Computed values

wurtzite AlP (P63mc) by DFT-PBEsol => formation energy -0.58 eV per atom; vs experiment: AlP (F-43m): formation enthalpy = -166.5 kJ/mol (single crystal, 298 K)
TaTiMo (I4mm, no. 107) by DFT-PBEsol => formation energy -0.08 eV per atom
L12 ScIn₃ by r2SCAN+rVV10 (remark: doubtful: it includes the strain energy of another functional's geometry) => formation energy -0.42 eV per atom
ZrTiC₂ (P4/nmm, no. 129), 2/2 superlattice by PET-OMat-S (machine-learned potential) => formation energy -0.82 eV per atom
In₂AlAs₂Sb (I4̄m2, no. 119) by DFT (LDA) => formation energy -0.22 eV per atom
rhombohedral NaN₃ by DFT (LDA) (remark: doubtful: it includes the strain energy of another functional's geometry) => formation energy -0.31 eV per atom; vs experiment: formation enthalpy = 21.7 kJ/mol (298.15 K)
NaSnP (P6₃mc, no. 186) by PET-OMAD-S (machine-learned potential) => formation energy -0.31 eV per atom
InGaB₂N₄ (I4̄, no. 82) by PET-OMAD-S (machine-learned potential) => formation energy -0.55 eV per atom
Pt₇Cu (Fm3̄m, no. 225) by DFT-r2SCAN => formation energy -0.09 eV per atom
Pb₂CdS₃ (P3̄m1, no. 164) by DFT (LDA) => formation energy -0.60 eV per atom
Ca₂PI (R3̄m, no. 166) by DFT (LDA) => formation energy -1.62 eV per atom
tetragonal CsO₂ by DFT-PBE (remark: doubtful: it includes the strain energy of another functional's geometry) => formation energy -0.79 eV per atom; vs experiment: formation enthalpy = -286.2 kJ/mol (single crystal, 298 K)